DFT results

PET-MAD-S 1.6 (machine-learned potential) predicts that V4C3 (C2/m) (remark: without LO-TO splitting) has a highest optical phonon frequency at Γ of 713 1/cm.

SevenNet-l3i5 (machine-learned potential) gives Ag₃Si₂ (R3̄m) (using the Cu₃Si₂ cell parameters) (remark: without LO-TO splitting) a highest optical phonon frequency at Γ of 411 1/cm.

PET-OMat-S (machine-learned potential) predicts that HfZr2TiN4 (Pmm2) (remark: without LO-TO splitting) has a highest optical phonon frequency at Γ of 542 1/cm.

r2SCAN predicts that BaSrLa₄Mg₂O₁₀ (I422) (remark: without LO-TO splitting) has a highest optical phonon frequency at Γ of 636 1/cm.

PBEsol gives Sr₂AuBi (Fm3̄m) (remark: without LO-TO splitting) a highest optical phonon frequency at Γ of 118 1/cm.

BLYP+D3 gives Al2Se2ClBr (Cm) (on the lattice of Al2Te2ClBr) (remark: without LO-TO splitting) a highest optical phonon frequency at Γ of 516 1/cm.

PBEsol gives In₃GaP₂As₂ (Amm2) (sheared by +3.38% between the [100] and [010] axes) (remark: doubtful: the differences between the cells may be largely numerical noise or rounding; without LO-TO splitting) a highest optical phonon frequency at Γ of 324 1/cm.

PET-OMat-S (machine-learned potential) gives V3Mo5 (P4/mmm) (at 4 GPa) (remark: without LO-TO splitting) a highest optical phonon frequency at Γ of 302 1/cm.